{"formula": "BaPbTi2O6", "sg": "Amm2", "xc": "WC", "volume [Å³ per atom]": 12.6}
{"formula": "ordered Mg0.25Zn0.75O", "sg": "Pmm2", "case": "under biaxial strain of +0.75% in the (001) plane", "xc": "MACE-MPA-0+D3(BJ) (machine-learned potential)", "volume [Å³ per atom]": 12.1}